First-principles data

tetragonal NiCoFeF6 (P42nm) by r2SCAN+U → highest phonon frequency 534 cm-1, highest longitudinal phonon frequency at gamma 534 cm-1, mean phonon frequency 274 cm-1, Debye temperature of the mean phonon frequency 525 K, widest phonon gap 0 cm-1, zero point energy 50.9 meV/atom
rhombohedral ordered Mg0.5Zn0.5Te (R3m) by r2SCAN+rVV10 → highest phonon frequency 296 cm-1, highest longitudinal phonon frequency at gamma 296 cm-1, mean phonon frequency 144 cm-1, Debye temperature of the mean phonon frequency 277 K, widest phonon gap 63 cm-1, zero point energy 26.9 meV/atom